Calculated properties

We ran r2SCAN+rVV10 on the (103) surface plane of yttrium oxyselenide (Y2O2Se) [I4/mmm] and found that its ionization potential is 4.3 eV.